DFT results

Calculations on the NiPtCoSi₃ (112̄0) surface (space group R3m) (thickness t = 7.4 Å) with DFT-HSE06 (remark: doubtful: the cells may differ in a second way, such as a distortion that only some of them made, so their differences needn't come from the stated change) yield an average DOS within approximately ±0.2 eV of the Fermi level of 0.337 states/eV per atom. Calculations on the Al₂CuPd (110) surface (space group Fm3̄m) (thickness t = 10.6 Å) with DFT-PBEsol (remark: doubtful) yield an average DOS within approximately ±0.2 eV of the Fermi level of 0.299 states/eV per atom. Calculations on the CrWB (001) surface (space group Pnma) (thickness t = 10.6 Å) with DFT-PBEsol yield an average DOS within approximately ±0.2 eV of the Fermi level of 0.665 states/eV per atom. Calculations on the (11-20) surface of YRh2PdGa4 (space group R-3m) (8.4 Å film) with DFT-HSE06 yield an average DOS within approximately ±0.2 eV of the Fermi level of 0.377 states/eV per atom.